DFT results

Ga6PSb5 (P3m1, trigonal) by r²SCAN+SOC (remark: doubtful: it includes the strain energy of another functional's geometry) → formation energy from the elements -0.22 eV/atom
CoCrN2 (P63mc, hexagonal), same cell size and shape as CoMoN2 by r2SCAN meta-GGA (remark: without LO-TO splitting) → maximum zone-center phonon frequency (no LO-TO splitting) 711 cm-1
RaBi2O6 (P-31m, trigonal) by r²SCAN+D3(BJ) → orientationally averaged effective hole mass (harmonic average) 1.750 mₑ
Hf2V2N3 (I4/mmm, tetragonal) by DFT (PBEsol) → second-order elastic constant C33 439.8 GPa, second-order elastic constant C44 121.3 GPa, Voigt-Reuss-Hill Poisson ratio ν_VRH 0.246, v_L (polycrystal) 6.521 km s⁻¹, transverse sound velocity v_t of the polycrystalline aggregate 3.786 km s⁻¹, elastic Debye temperature θ_D 559.1 K